Task: estimate the harmonic transition-state theory on r2SCAN+rVV10//rev-vdW-DF2 result for CH3C(CH)(CH3)NH2* → CH3C(C)(CH3)NH2* + H* on Rh(111) (remark: the same calculation in rev-vdW-DF2 missed its lab check on barriers; the slab's lower magnetic state isn't used).
Answer: log10 of the forward rate constant in s⁻¹ (200 °C) 11.0, log10 of the forward rate constant in s⁻¹ (300 °C) 11.4, log10 of the forward rate constant in s⁻¹ (400 °C) 11.7 and log10 of the backward rate constant in s⁻¹ (300 °C, per site at unit coverages) 7.2

Task: estimate the r2SCAN meta-GGA result for an O atom (bonded to 1 In, 1 Ga and 2 Zn; 3.15 Å from the defect) at an O vacancy holding one H (charge -1; as H on metal; the missing O was bonded to 2 In and 1 Ga; nearest metals In at 1.9 Å, Ga at 1.9 Å, In at 2.1 Å, Zn at 3.9 Å and Zn at 3.9 Å) in InGaZnO4 (amorphous, low density, 5.53 g/cm³) (remark: such values missed their lab check; a learned potential made the glass; metals trap two of the electrons, and in HSE06 such forms are almost never as stable as charge +1).
Answer: quadrupole coupling C_Q of ¹⁷O -2.93 MHz and field-gradient asymmetry η 0.71

Q: What does r2SCAN+rVV10 give for H2 adsorbed on a full inhibitor layer of benzotriazole (bound by benzotriazole + OH* → C6H4N3* + H2O; 2.1 per nm²) on amorphous SiO2 with 4.1 OH per 100 Å² of surface (1.45 nm² periodic slab model) (remark: this method missed its lab check on layers' densities and losses; one patch of a glass that a learned potential made; the slab has a lower form)?
A: The molecular adsorption energy (negative if bound) is -0.06 eV.

Q: What does transition-state theory on ωB97M-V//r2SCAN+rVV10 with a CCSD(T) cluster correction give for the reaction Cl* + H* → HCl(g) (recombinative desorption) with one atom from each of two neighbouring top atoms that aren't dimerised (SiH-Cl and SiH-H) on otherwise H-covered Si (001)-2×1 surface with −1.5% in-plane lattice strain (2.29 nm² simulation cell) (remark: r2SCAN+rVV10 missed its lab check on barriers; a lower path may exist)?
A: The log10 of the rate constant of crossing the barrier in s⁻¹ (400 °C) is -4.1, the log10 of the rate constant of crossing the barrier in s⁻¹ (600 °C) is -0.2, the log10 of the rate constant of crossing the barrier in s⁻¹ (800 °C) is 2.3 and the log10 of the rate constant of crossing the barrier in s⁻¹ (1000 °C) is 4.0.

Q: What does r2SCAN ΔSCF on r2SCAN+rVV10 geometries give for a surface Ti atom (bonded to 6 O; 1.5 Å below the adsorbate-free surface's top heavy atom) beside the adsorbed product of the step O-H* + MoO2Cl2 → O-MoO2Cl* + HCl on surface-hydroxylated anatase TiO2(001) (4.7 OH_t/nm²) (surface concentration Γ = 0.78 nm⁻²) (remark: its lab check passed, but had no case like this; the real surface's full reconstruction is left out; its calibration, in a metal, may not carry over; the product may have lower forms; less sure for a transition metal in a compound)?
A: The core-level Ti 2p3/2 binding energy (from the vacuum level of the adsorbate-free surface, calibrated to one measured line) is 463.44 eV.

Q: What does harmonic transition-state theory on r2SCAN+rVV10//rev-vdW-DF2 give for the elementary step *NO → *N + *O on Mo(110) (remark: the same calculation in rev-vdW-DF2 missed its lab check on barriers; no saddle was found on the path)?
A: The log10 of the forward rate constant in s⁻¹ (200 °C) is 13.0, the log10 of the forward rate constant in s⁻¹ (300 °C) is 13.1, the log10 of the forward rate constant in s⁻¹ (400 °C) is 13.1 and the log10 of the backward rate constant in s⁻¹ (300 °C, per site at unit coverages) is -16.3.

Q: What does optB88-vdW//rev-vdW-DF2 give for C2H5-covered Ru(10-11) (periodic surface cell of 0.93 square nanometres)?
A: The mean formation energy per adsorbate (7.6 per nm², against CH4(g) and H2(g)) is 1.10 eV, the mean formation energy per adsorbate (8.6 per nm², against CH4(g) and H2(g)) is 1.34 eV and the mean formation energy per adsorbate (9.7 per nm², against CH4(g) and H2(g)) is 1.61 eV.

Q: What does ωB97M-V//ωB97X-D3(BJ) give for the gas-phase dissociative electron attachment e⁻ + GeHMe3 → GeMe3 + H⁻ (remark: not checked against measurements)?
A: The thermochemical threshold energy at 0 K is 2.85 eV.